Simulation summary

RPBE run on Li2AuIn in F-43m (remark: not checked against measurements; the phonons aren't converged) finished: ρλ at constant λ = 10.4 ×10⁻¹⁶ Ω m²
r2SCAN ΔSCF on r2SCAN+rVV10 geometries run on (2×2)-O_hcp/Ru(0001) at θ_O = 0.25, Cl atom (bonded to 3 Ru of the surface) of reacted TiCl4 (split into Cl3Ti (on O and Ru) and Cl (on Ru)), coverage 0.99 per nm² (remark: its lab check passed, but had no case like this; other products may be lower) finished: Cl 2p3/2 core-level binding energy relative to E_F (calibrated against one experimental peak) = 198.76 eV
rev-vdW-DF2 run on single F_Si defect in the first atomic layer of Ti5Si3(0001) (Si/Ti termination), F relaxes off the site (remark: this method missed its lab check on pure metals; metastable, as the impurity lies over 1 eV lower away from the site) finished: F-for-Si substitutional energy with μ(F) = E(HF, gas) − ½E(H2, gas) and μ(Si) = E(solid Si) per atom = 0.10 eV
DD-r2SCAN run on monoclinic hafnium dioxide in P2_1/c, #14, interstitial C atom (C(i)), net spin 1 μB at charge -3 and 0 μB at charge -4, in a metastable form at charge -3 (remark: one charge is never the lowest (negative U); the same atoms are lower as another defect; an unsure charge correction; such values missed their lab check) finished: PL band width W(0 K) for electron capture by the -3 state = 0.52 eV
PBE0-D3(BJ)//ωB97X-D3(BJ) run on reactant-side complex (gas-phase ligand exchange, WOCl4 + SiH(CH3)3 → WH(O)Cl3 + SiCl(CH3)3), singlet (remark: not checked against measurements) finished: enthalpy relative to the separated reactants at 298 K = -40.3 kJ mol⁻¹
HSE06 on r2SCAN geometries run on a-InGaZnO4 (low density, 5.53 g/cc), Ga atom (bonded to 4 O; 3.51 Å from the defect) at interstitial H (charge -1; as H on metal; nearest metals In at 1.8 Å, In at 2.3 Å, Ga at 3.2 Å, Zn at 3.5 Å and Ga at 3.5 Å) (remark: such values missed their lab check; a learned potential made the glass; usually not the lowest form at this charge) finished: ⁷¹Ga C_Q = 15.1 MHz
ωB97M-V//ωB97X-D3(BJ) run on gas-phase dissociative ionization e⁻ + ZrCpCl3 → ZrCpCl2 + Cl⁺ + 2 e⁻ (remark: not checked against measurements) finished: thermochemical threshold at 0 K = 17.68 eV
ωB97M-V/C-PCM//B3LYP-D4 run on the aqueous cleavage of the Zn-O bond of Zn(OH)(H2O)2-OZn(OH)(H2O)2 (a cluster model of an oxide of In, Ga, Zn or Sn, such as IGZO or ITO) by OH⁻, 3 further explicit waters, etchant at 1 mol/L, hydrolysis (remark: this method missed its lab check; the change with temperature is unreliable; the metal has fewer neighbors than in many solids, so may react far more easily than its film; the metal may hold too few waters; ωB97M-V's barriers on metals are below measured ones; forms with a further bridge, which can be much lower, were left out) finished: log10 of the pseudo-first-order Eyring rate constant per bond in s⁻¹ at 80 °C and 1 mol/L etchant = 6.7
r2SCAN+rVV10 run on perovskite-type SrTiO3, (110) film clamped to the lattice of LaNiO3, space group Imm2, pseudocubic axes a ≤ b (remark: not checked against measurements; functionals disagree on whether it's polar; the cell is polar, so this may be a frozen ferroelectric's response; omits the quantum motion that keeps real SrTiO3 non-polar) finished: ionic polarization calculated from formal charges = 3.0 μC cm⁻²
DD-r2SCAN run on 4H-carborundum, substitutional Ag impurity at the Si site (AgSi), in its lowest form at each charge (remark: not checked against measurements) finished: Ω_rel at q = 0 = 8.9 Å^3, strain derivative of the formation energy in charge state 0 under tensile biaxial strain in the (001) plane = -234 meV/%, slope of defect formation energy vs. axial tensile strain, uniaxial stress in the [100] direction, q = 0 = -93 meV/%
ωB97M-V/SMD//B3LYP-D4 with no outer waters run on aqueous species Ru(C3H5NO2S)(H2O)3⁺, octahedral, doublet, ligand bound by 1 amine N, 1 carboxyl O and 1 thiol S; ligand, in any protonation state: L-cysteinate finished: E(HOMO) = -8.491 eV, LUMO energy level (E_LUMO, potentially a diffuse state) = -0.912 eV, gas-to-solution transfer energy (continuum solvent model) = -388.2 kJ mol⁻¹, dipole moment about the center of mass = 16.19 D
r2SCAN+rVV10//rev-vdW-DF2 run on dissociation of adsorbed Ta(NH3)Cl2 to adsorbed TaCl2 and NH3 on N-terminated ε-TaN(10-11) (remark: this method puts whole depositions too far uphill) finished: reaction energy relative to isolated adsorbed species, without coadsorbate interactions = -0.49 eV
ωB97M-V without VV10//ωB97X-D3(BJ) run on gaseous BMe2(NCO), name: (isocyanato)dimethylborane (remark: not checked against measurements) finished: static isotropic electronic polarizability α_iso = 9.21 Å^3
HSE06+rVV10 on r2SCAN+rVV10 geometries run on single Rh atom on unsupported pristine trigonal-prismatic (1H) monolayer MoS2 at 4% equibiaxial tensile strain, where it lands, in a periodic sheet of 81 atoms finished: HOMO level, with the atom-side vacuum level as zero = -5.82 eV, E_LUMO − E_vac (atom side) = -4.80 eV
r2SCAN run on S substituting for Ir at the metastable form of the coincidence interface of IrAl(110) with O-terminated α-quartz SiO2(0001), substituting on the most compressed Ir site, one solute atom per 1.27 nm², matched at 10:6 surface cells, rotated by 0°, SiO2 strained by 1.4% and -0.6% (remark: not checked against measurements; an idealized interface, with no sites tried inside the SiO2; the partner has distorted; the clean interface may be only metastable; the host has moments that may be an artifact; the solute relaxes over 1 Å off that site) finished: ΔE_seg from a substitutional site in bulk IrAl (negative = attractive) = -4.23 eV
HSE06 on r2SCAN geometries run on amorphous In-Zn-O with In:Zn = 2:1, O atom (bonded to 3 In and 1 Zn; 3.20 Å from the defect) at an O vacancy holding two H (charge 0; as two H on metals; the missing O was bonded to 4 In; nearest metals In at 2.1 Å, In at 2.2 Å, In at 2.7 Å, In at 3.0 Å and In at 3.5 Å) (remark: such values missed their lab check; a learned potential made the glass; the structure isn't a minimum in HSE06) finished: ¹⁷O QCC (C_Q) = -1.33 MHz